First-principles data

We ran r2SCAN on HSE06 geometries on zirconium at the aluminum position neighboring zinc at the aluminum position in aluminium nitride (AlN) (charge +1, spin 1/2, about Cs symmetry, nucleus: N with 4 Al at 1.89 Å, 2.92 Å from the atom with the most spin, mean of 2 alike) (remark: in a test radical the isotropic part was over 25% off the all-electron value) and found that its ¹⁴N isotropic hyperfine coupling constant is 3.53 MHz and its ¹⁴N anisotropic hyperfine constant b (A∥ = a + 2b) is 2.74 MHz.